Computed values

Crystal & Space group & System & Theory & Remark & Substitutional energy [eV] \\
\hline
B2 IrAl & Pm-3m & As substituting for Ir, 1 in 16 & PET-OMat-S (machine-learned potential) & - & 3.60 \\
Sr2RuCo3Ge4 & C222 & Fe substituting for Co (site 2 of 3), 1 in 9 & PBEsol & doubtful: it relaxed to a cell whose proportions differ from the given one's by over 8% & 0.31 \\
LaAgIn$_5$ & P4/mmm & Sr$_{La}$, 1 out of 4 & PBEsol+D3(BJ) & doubtful: it includes the strain energy of another functional's geometry & 0.64 \\
3R-AgInO$_2$ & - & Li$_{Ag}$, 1 out of 7 & r²SCAN+rVV10 & - & -2.21 \\
GaAl$_3$N$_3$P & Cm & Mg$_{Al}$ (site 4 of 6), 1 out of 18 & PET-OMat-S (machine-learned potential) & - & 1.33 \\
MnNi$_6$Zn & P4/mmm & Al$_{Zn}$, 1 out of 4 & PBEsol & - & -1.23 \\
PbCd$_3$S$_4$ & Cm & Cl$_{S}$ (next to 3 Cd), 1 out of 16 & r²SCAN & - & 0.38 \\
alpha-Ti$_3$AlC$_2$ & - & Sb$_{Ti}$ (3-fold site), 1 out of 24 & r²SCAN+rVV10 & doubtful: it includes the strain energy of another functional's geometry & 4.75 \\
Zr5TaGe4 & P4/m & Si substituting for Ge, 1 in 12 & PET-MAD-S 1.6 (machine-learned potential) & - & -0.16 \\
Mg8Ag2In & Imm2 & Sn substituting for In, 1 in 4 & r²SCAN+rVV10 & - & -0.10 \\
AuAg3In & R3m & Pb substituting for In, 1 in 7 & MACE-MPA-0 (machine-learned potential) & - & 0.51 \\
FeGa & R-3m & Mg$_{Ga}$ (site 1 of 3), 1 out of 13 & r²SCAN & - & 1.46 \\
ordered Ga$_{0.5}$Al$_{0.5}$P$_{0.875}$As$_{0.125}$ & Cm & C$_{P}$ (site 6 of 7), 1 out of 21 & PET-OMAD-S (machine-learned potential) & - & 2.03 \\
K$_2$MnCl$_4$Br$_2$ & I4/mmm & In$_{Mn}$, 1 out of 4 & r²SCAN+rVV10 & - & 1.04 \\
AgCuZnGeTe$_4$ & I-4 & Pb$_{Ag}$, 1 out of 4 & r²SCAN & - & 0.83 \\
lithium niobite (LiNbO$_2$) & - & Ru$_{Nb}$, 1 out of 8 & HSE06 & doubtful: it includes the strain energy of another functional's geometry & 5.41 \\
rutile IrO$_2$ & - & S$_{O}$, 1 out of 16 & HSE06 & - & 2.00 \\
YbPt$_2$ & Fd-3m & Ir$_{Pt}$, 1 out of 16 & PBEsol & - & 0.63 \\
Sn$_5$Te$_6$ & C2/m & Sb$_{Sn}$ (site 1 of 3), 1 out of 15 & optB88-vdW & doubtful: it includes the strain energy of another functional's geometry & 0.28 \\
ordered Rb$_{0.5}$K$_{0.5}$AgTe & P-3m1 & Pb$_{Ag}$, 1 out of 8 & AM05 & doubtful: it includes the strain energy of another functional's geometry & 1.18 \\
Zr$_3$GeO$_8$ & I-42m & P$_{Ge}$, 1 out of 4 & r²SCAN & - & 0.64 \\
ZrNiCuAl & F-43m & Fe$_{Cu}$, 1 out of 8 & PET-OMat-S (machine-learned potential) & - & 0.28 \\
NbIr$_3$ & Pm-3m & Pb$_{Ir}$, 1 out of 24 & LDA & doubtful: it includes the strain energy of another functional's geometry & 2.87 \\
ZrFeNi$_4$ & F-43m & Cu$_{Ni}$, 1 out of 16 & SevenNet-0 (machine-learned potential) & - & 0.37 \\